DFT results

W(110) with adsorbed BBr3 by detailed balance with unit sticking on optB88-vdW//rev-vdW-DF2 (remark: the same calculation in rev-vdW-DF2 missed its lab check on binding energies; some starts fell apart, so it may be short-lived) => log10 k_des (s⁻¹) at 200 °C 8.5, log10 k_des (s⁻¹) at 300 °C 9.8, log10 k_des (s⁻¹) at 400 °C 10.7
adsorbed HN(CH3)2 on Si-terminated CoSi2(111) by detailed balance with unit sticking on rev-vdW-DF2 (remark: this method missed its lab check on binding energies) => log10 k_des (s⁻¹) at 200 °C 4.9, log10 k_des (s⁻¹) at 300 °C 6.9, log10 k_des (s⁻¹) at 400 °C 8.3